HISS run on CrB-type ScGa(100) surface, 7.9-Å-thick slab finished: work function = 3.59 eV
DFT-r2SCAN run on Pd6ZnIn5(010) surface (C2/m), 20.5-Å-thick slab finished: work function = 4.52 eV
DFT-HSE06 run on PtPd4Cu4(100) surface (I4/mmm), 8.0-Å-thick slab finished: work function = 4.85 eV
mBEEF run on TiCoNiCu (P4mm), (110) surface, 8.4 Å film (remark: doubtful) finished: work function = 4.53 eV
HISS run on Ti5MoZn4(110) surface (P4/mmm), 6.7-Å-thick slab finished: work function = 4.46 eV
DFT-r2SCAN run on AuNiSb(110) surface (F-43m), 8.5-Å-thick slab finished: work function = 4.78 eV
DFT-PBEsol run on Nb2GaC MAX phase(11-20) surface (P63/mmc), 4.7-Å-thick slab finished: work function = 3.68 eV
r2SCAN+rVV10 run on Fe5Rh(100) surface (C2/m), 8.6-Å-thick slab finished: work function = 3.77 eV
BLYP run on Ca2Ir2GaAl(001) surface (C2/c), 8.3-Å-thick slab finished: work function = 2.74 eV
optPBE-vdW run on MgLa2Cu2(101) surface (P4/mbm), 7.0-Å-thick slab finished: work function = 3.10 eV
HSE12s+SOC run on ZrMo4, (100)-cut slab, around 7 Å thick, {210} surface in the parent cubic setting, substitutional W on the outermost Mo sites finished: work function = 4.53 eV
N12 run on NiAuSn3(100) surface (P21/c), 13.1-Å-thick slab finished: work function = 4.08 eV
MS-PBEl run on VMo4(100) surface (C2/m), 12.6-Å-thick slab finished: work function = 3.96 eV
DFT-PBEsol run on CaNiCN(100) surface (P4/nmm), 8.6-Å-thick slab finished: work function = 2.98 eV
DFT-HSE06 run on L12 VRh3(111) surface, 4.3-Å-thick slab finished: work function = 4.91 eV
DFT-PBEsol run on AgNiO2, (100)-cut slab, ca. 10 Å thick, in the ordered crystal's own setting, outermost O sites occupied by Se finished: work function = 4.83 eV
TASK run on B19 TiPd (Pmma), (100) surface, 9.1 Å film finished: work function = 3.70 eV
WC run on WRh2Cu, (100)-cut slab, film thickness ca. 8 Å, Miller indices {110} referred to the underlying tetragonal lattice finished: work function = 4.93 eV
N12 run on Y2RhAl4Ge2(100) surface (I4/mmm), 8.3-Å-thick slab finished: work function = 3.73 eV
HSE03 run on MnCo5(110) surface (P4/mmm), 5.2-Å-thick slab (remark: doubtful) finished: work function = 4.17 eV
DFT-PBEsol run on WIr2Ga(110) surface (P4/mmm), 10.0-Å-thick slab finished: work function = 4.83 eV
MS0 run on Ti2Rh3, (001)-cut slab, approx. thickness 8 Å, Ir instead of the outermost Rh finished: work function = 4.73 eV
r2SCAN+D3(BJ)-ATM run on YPd2Ga (Pnma), (100) surface, 3.6 Å film finished: work function = 4.17 eV
DFT-r2SCAN run on Ti3N(10-10) surface (R-3c), 7.3-Å-thick slab finished: work function = 3.17 eV